Computed values

Compound  Space group  System  Method  Remark  Result
Ti10VBi5  I422  -  DFT-r2SCAN  with spin-orbit coupling  decomposition energy ΔE_d (compound minus competing phases) 55 meV/atom
orthorhombic intermetallic Ca3Pt3Ga  Cmcm  point defect He_i  DFT-r2SCAN  -  interstitial helium binding energy -1.10 eV; excess volume of the cell with one added He atom over the pristine cell 4.5 Å³; change in total magnetization of the cell upon insertion of one He atom 0.00 μ_B
Lu3C2Sb  P63/mmc  -  DFT-r2SCAN  the magnetic order is undecided  total magnetic moment per atom 0.1 μB per atom
hexagonal intermetallic CeMgPd(30-31) surface  P-62m  -  RPBE  -  E_ad of O using RPBE -2.81 eV; RPBE-calculated adsorption energy E_ads for CO -1.98 eV; O adsorption energy minus CO adsorption energy (RPBE) -0.834 eV